bare Si(001)-2×1, band of the Si-C stretch of CH3 bonded to Si (mixed with the wag of SiH2 bonded to C and Ge; one mode per cell) at the reacting site after the step SiH3CH3(g) → SiH2CH3* + H* (at neighbouring atoms of two dimers in one row (bare Si and bare Ge)), 2.4 nm² cell | r²SCAN+rVV10 (remark: the product may have lower forms) | share of the named motion in the band 78 %